Calculated properties

DFT-PBEsol gives AuO2Sc (space group P63/mmc) (+3% biaxial strain in (0001), no Poisson relaxation) (remark: doubtful) an average nearest-neighbor distance of 2.076 Å and a shortest bond length from O to its first coordination sphere of 2.053 Å.
DFT-PBE predicts that CdCsSe3Y (space group Cmcm) (+2% biaxial strain in (010), no Poisson relaxation) has an average nearest-neighbor distance of 2.882 Å, a shortest bond length from Cd to its first coordination sphere of 2.636 Å and a maximum distance from Cd to its first-shell neighbors of 2.713 Å.